Calculated properties

compound & space group & case & functional & remark & result \\
\hline
CdHgSTe & P3m1 & ε = +1% along [0001], all other strain components zero & GGA-PBE & - & frequency of the lowest Γ-point optical mode (negative values denote imaginary frequencies) 24.09 1/cm \\
Pb3Si3N8 & R3 & - & GGA-PBEsol & - & average volume per atom 12.8 Å3/atom \\
Co$_{2}$NiPd & P$\bar{6}$m2 & - & EAM (force field) & - & arithmetic mean of the Voigt and Reuss shear moduli 60.69 GPa; VRH Young's modulus 163.0 GPa; second-order elastic constant C$_{11}$ 254.2 GPa; second-order elastic constant C$_{12}$ 145.9 GPa; second-order elastic constant C$_{13}$ 115.2 GPa; second-order elastic constant C$_{33}$ 294.1 GPa \\
Co5Cu & P-3m1 & -0.8% biaxial strain in the (0001) plane & MEAM (force field) & - & average volume per atom 11.1 Å3/atom \\
In$_{2}$Zn & I4/mcm & [001] axis strained uniaxially by +1.6% & AM05 & - & near-Fermi-level density of states (DOS, window half-width ≈ 0.2 eV) 0.357 states/eV per atom \\
antifluorite dirubidium sulfide & Fm$\bar{3}$m & - & CHGNet 0.3.0 (machine-learned potential) & - & longitudinal sound velocity v$_{l}$ (polycrystalline) 2.638 km/s; transverse sound velocity v$_{t}$ of the polycrystalline aggregate 1.259 km/s; Debye temperature derived from elastic moduli 123.4 K \\
BaO$_{6}$SrZr$_{2}$ & Pmm2 & [001] axis strained uniaxially by -1.5% & PBEsol0 & - & computed E$_{g}$ 5.46 eV \\
Ag$_{2}$CsI$_{3}$ & Cmcm & - & HSE06@PBE & - & computed E$_{g}$ 3.33 eV \\
AsIn$_{3}$PSb & Imm2 & - & PET-OMat-S (machine-learned potential) & without LO-TO splitting & top zone-centre optical mode 269 1/cm \\
cadmium diarsenide & Pna2$_{1}$ & - & PET-OMat-S (machine-learned potential) & without LO-TO splitting & top zone-centre optical mode 247 1/cm \\
Ge$_{2}$O$_{8}$SiSn & Cmm2 & - & MACE-MPA-0+D3(BJ) (machine-learned potential) & - & bulk modulus B$_{0}$ 225 GPa \\
Ba$_{2}$MnO$_{6}$V & Pmm2 & +3% isotropic strain within the (001) plane & GGA-PBEsol & - & longest Mn–neighbour distance in the first coordination sphere 2.131 angstrom; ε$_{zz}$ (z normal to the (001) plane) -2.253 % \\